| compound | space group | case | theory | remark | static dielectric constant ε$_{0}$ | measured |
|---|---|---|---|---|---|---|
| ScCuS$_{2}$ | R3m, No. 160 | - | GGA-PBEsol | - | 20 | - |
| Mg$_{4}$Cd$_{2}$TeSe$_{5}$ | P1, No. 1 | under uniaxial strain of -1% in the [001] direction | GGA-PBEsol | - | 8 | - |
| Al2SeSTe | Cc | - | GGA-PBEsol | - | 9 | - |
| scheelite-type HfSiO4 | I41/a | +2.4% biaxial strain in the (110) plane | r²SCAN | - | 15 | unstrained HfSiO4 (amorphous): static permittivity = 15 |
| KInO$_{2}$ | P6$_{3}$/mmc, No. 194 | - | r2SCAN+D3(BJ)-ATM | - | 9 | - |
| Na$_{2}$LaYTe$_{4}$ | P2/m, No. 10 | - | GGA-PBEsol | doubtful | 16 | - |
| MgHfGeO5 | Cmc21 | - | r²SCAN | - | 13 | - |
| MgHfN$_{2}$ | I$\bar{4}$2d, No. 122 | - | r²SCAN | - | 9 | - |